Simulation summary

When Cu2MgSiSe4 (Pmn21) is measured, the density is 4.676 g/cm³ (orthorhombic, single crystal, calculated from X-ray cell). When Cu2MgSiSe4 (space group Pmn21) is calculated with HSEsol, the calculated Eg (direct) is 2.14 eV, the mass per unit volume is 4.76 g/cm^3 and the formation energy with respect to competing phases is -10 meV per atom.
We ran DFT-r2SCAN on AlGeO3 (space group P-31m, trigonal) and found that its formation enthalpy is -2.11 eV atom⁻¹.
When BaGaGe2As3 (space group Pnma, orthorhombic) is calculated with r2SCAN+rVV10, the mass per unit volume is 5.64 g/cm^3, the formation energy with respect to competing phases is 30 meV per atom and the cohesive energy per atom is 3.77 eV atom⁻¹.
We ran strained cells' stresses (r2SCAN+rVV10) on NaInCl4 (space group P2/c, monoclinic) (temperature: 300, carriers: electrons, doping: 19) and found that its longitudinal elastic stiffness given to AMSET is 44 GPa.
When Zr3FeCo8 (space group P-4m2, tetragonal) is calculated with DFT-r2SCAN, the formation enthalpy is -0.18 eV atom⁻¹.
We ran DFT-r2SCAN on Ho3ScO6 (space group R-3, rhombohedral) and found that its formation enthalpy is -3.93 eV atom⁻¹.
When Gd3InO6 (space group Ia-3, cubic) is calculated with r2SCAN+rVV10, the volume is 15.0 A^3/atom.
When SrCaSn (space group Pnma, orthorhombic) is calculated with G0W0 from r2SCAN, the hole complexity factor (G0W0) is 2.1, the G0W0 hole effective mass along the lightest direction is 0.20 m0, the one-shot GW effective mass of holes in the heaviest direction is 1.63 m0, the assured hole Fermi-surface complexity factor Nv*K* at the G₀W₀ level is 2.1 and the assured G0W0 hole DOS effective mass is 0.79 m0.